Simulation summary

Formula, Symmetry, observed, Theory, Result
cubic PtBi3, "Im-3, no. 204", -, r2SCAN meta-GGA, density 11.24 g/cm³; energy above competing phases 42 meV/atom; cohesive energy 3.30 eV/atom; states at Fermi level 0.54 per eV per atom
monoclinic Y5Mo2O12, "C2, no. 5", -, r²SCAN+U, density 5.48 g/cm³; energy above competing phases -6 meV/atom
monoclinic TiOF, "P21/c, no. 14", "TiOF (rutile, P42/mnm): density = 4.22 g/cm³ (X-ray density, X-ray cell)", DFT (PBEsol), density 4.15 g/cm³; energy above competing phases 52 meV/atom; states at Fermi level 0.08 per eV per atom
Al2SiSe, I-42d, -, r2SCAN meta-GGA, density 2.86 g/cm³; energy above competing phases 71 meV/atom; cohesive energy 3.97 eV/atom